Sc6InGaAl4N12 [Cm, monoclinic] | HSE06 hybrid DFT (remark: doubtful: it includes the strain energy of another functional's geometry) | formation energy referenced to the P3m1 phases of Sc3GaAl2N6 and Sc3InAl2N6: -3.397 meV atom⁻¹